Relaxed structures from a DFT study of F on O's site next to a vacancy of Ga in Ga2O3 (C2/m)

They can include metastable forms and reference structures, such as a clean host or a free molecule. Learned potentials proposed many of the starting structures, and made any amorphous part.

A periodic cell (FGa67O101, charge -2), relaxed in HSE06:
169
Lattice="-3.3507 -4.5598 -11.2842 -1.3888 -12.1593 5.641 -10.8679 6.0797 -5.6454" pbc="T T T"
Ga -13.529 1.506 -15.253
O -13.069 -4.583 -13.494
O -13.076 -1.532 -13.493
O -13.086 1.505 -13.478
Ga -10.158 -3.009 -12.965
Ga -10.169 0.066 -12.926
O -9.186 -4.539 -12.651
O -9.196 -1.481 -12.647
Ga -13.404 -6.119 -12.355
Ga -13.412 -3.052 -12.347
Ga -13.403 -0.007 -12.321
O -11.498 -6.068 -11.666
O -11.512 -3.026 -11.671
O -5.383 -4.561 -11.636
O -11.519 0.003 -11.638
O -13.545 -7.564 -10.923
O -7.438 -6.079 -10.939
O -13.552 -4.558 -10.926
O -7.439 -3.032 -10.917
O -13.573 -1.53 -10.911
Ga -11.664 -7.638 -10.3
Ga -11.655 -4.514 -10.314
Ga -11.709 -10.626 -10.198
Ga -5.552 -6.086 -10.238
Ga -5.545 -3.04 -10.235
Ga -11.688 -1.515 -10.212
Ga -11.671 1.542 -10.244
O -9.776 -7.58 -9.908
O -3.641 -6.102 -9.907
O -9.773 -4.544 -9.921
O -9.77 -1.487 -9.921
O -9.766 1.59 -9.905
Ga -8.795 -9.112 -9.631
Ga -8.786 -6.064 -9.639
Ga -8.788 -3.01 -9.631
Ga -8.8 0.06 -9.619
F -12.009 -6.062 -9.185
O -12.022 -12.153 -9.052
O -11.988 -9.061 -9.05
O -5.865 -7.62 -9.091
O -5.861 -4.56 -9.081
O -11.98 -3.075 -9.078
O -5.872 -1.516 -9.076
O -12.008 0.004 -9.076
O -12.058 3.029 -9.058
O -8.294 -9.122 -7.871
O -8.161 -6.072 -7.943
O -8.297 -3.024 -7.873
O -8.35 -12.135 -7.838
O -8.351 -0.002 -7.845
Ga -5.434 -13.689 -7.302
Ga -5.446 -10.652 -7.313
Ga -11.541 -8.95 -7.263
Ga -5.434 -7.607 -7.309
Ga -5.422 -4.563 -7.3
Ga -11.538 -3.2 -7.28
Ga -5.403 -1.508 -7.3
Ga -11.551 -0.057 -7.303
Ga -11.555 3.017 -7.299
O -4.451 -12.166 -7.014
O -10.594 -10.559 -7.016
O -4.45 -9.135 -7.021
O -4.444 -6.091 -7.016
O -4.433 -3.041 -7.019
O -10.591 -1.593 -7.031
O -10.584 1.487 -7.008
O -10.575 4.536 -6.998
O -10.496 -7.504 -6.935
O -10.499 -4.648 -6.941
Ga -8.606 -7.567 -6.759
Ga -8.606 -4.579 -6.757
Ga -8.674 -13.657 -6.682
Ga -8.692 -10.605 -6.671
Ga -2.522 -3.041 -6.686
Ga -8.684 -1.535 -6.682
Ga -8.665 1.536 -6.707
O -6.782 -13.676 -6.006
O -6.778 -10.655 -6.011
O -12.929 -9.137 -6.017
O -6.761 -7.629 -6.013
O -6.758 -4.531 -6.015
O -6.763 -1.504 -6.021
O -6.767 1.507 -6.022
O -12.897 -6.08 -5.855
Ga -10.859 -6.079 -5.629
O -8.834 -6.076 -5.441
O -8.838 -12.151 -5.271
O -8.811 -9.138 -5.267
O -2.713 -4.58 -5.264
O -8.808 -3.023 -5.277
O -2.719 -1.542 -5.281
O -8.832 -0.014 -5.283
O -8.824 3.016 -5.286
Ga -6.936 -12.159 -4.598
Ga -6.952 -9.128 -4.598
Ga -7.077 -6.082 -4.572
Ga -6.948 -3.035 -4.614
Ga -6.942 0.007 -4.62
Ga -6.946 3.058 -4.602
Ga -13.128 -7.577 -4.533
O -11.242 -7.525 -4.363
O -11.241 -4.636 -4.364
O -5.025 -15.199 -4.265
O -5.015 -12.166 -4.282
O -5.03 -9.133 -4.284
O -5.086 -6.079 -4.284
O -5.037 -3.037 -4.273
O -11.146 -1.598 -4.268
O -5.031 0.008 -4.267
O -11.146 1.48 -4.27
Ga -4.021 -13.686 -3.992
Ga -4.034 -10.642 -3.987
Ga -10.195 -8.965 -4.014
Ga -4.088 -7.586 -3.994
Ga -4.077 -4.575 -3.989
Ga -10.186 -3.201 -4.021
Ga -4.05 -1.518 -3.988
Ga -10.176 -0.067 -3.989
Ga -10.163 3.013 -3.996
O -7.251 -10.655 -3.429
O -7.269 -7.62 -3.439
O -7.278 -4.541 -3.447
O -7.26 -1.504 -3.447
O -7.273 1.528 -3.448
O -3.563 -13.684 -2.217
O -3.567 -10.637 -2.218
O -9.732 -9.115 -2.234
O -3.609 -7.591 -2.224
O -3.614 -4.57 -2.21
O -9.726 -3.068 -2.235
O -3.62 -1.525 -2.206
O -3.616 1.539 -2.195
O -9.588 -6.101 -2.131
Ga -6.785 -10.654 -1.654
Ga -6.857 -7.6 -1.656
Ga -6.848 -4.571 -1.674
Ga -6.802 -1.51 -1.68
O -5.78 -12.163 -1.371
O -5.833 -9.112 -1.378
O -5.856 -6.084 -1.372
O -11.962 -4.559 -1.36
O -5.848 -3.047 -1.372
Ga -3.804 -12.162 -1.059
Ga -3.918 -9.117 -1.057
Ga -10.018 -7.555 -1.13
Ga -10.022 -4.64 -1.149
Ga -3.932 -3.048 -1.053
Ga -3.91 0.004 -1.052
Ga -3.94 -6.088 -1.049
O -2.06 -9.1 -0.389
O -2.037 -6.088 -0.37
O -2.043 -3.055 -0.367
O -8.143 -7.638 -0.315
O -8.14 -4.537 -0.336
O -4.109 -10.615 0.358
O -4.097 -7.586 0.362
O -10.205 -6.065 0.44
O -4.095 -4.562 0.361
Ga -2.18 -7.633 1.023
Ga -2.192 -4.58 1.037
Ga -2.262 -10.671 1.108
O -6.419 -9.114 1.387
O -6.431 -6.072 1.375
Ga -5.431 -10.634 1.661
Ga -5.435 -7.589 1.663
O -2.582 -9.115 2.221
O -2.523 -6.103 2.191
O -2.7 -12.162 2.298
Ga -2.051 -12.173 3.992
